* Li8Cr3Si6F6 [I4/mmm, no. 139], (110) face: r²SCAN surface energy 0.87 J/m²
* HgCd3In2As2S4 [P1, no. 1], (100) face: r²SCAN surface energy 0.35 J/m²
* dicesium telluride (Cs2Te) [Pnma, no. 62], (001) face: r²SCAN+rVV10 surface energy 0.25 J/m²
* nitryl fluoride (NO2F) [C2/c, no. 15], (31-1) face: r²SCAN+rVV10 surface energy 0.10 J/m²
* Cd2OSe [I-42d, no. 122], (102) face: r²SCAN surface energy 0.51 J/m²
* HfZn2Al [P4/mmm, no. 123], (110) face: PBEsol surface energy 1.99 J/m²
* SrLa4Pb2GeBi [C2/m, no. 12], (001) face: r²SCAN surface energy 0.78 J/m²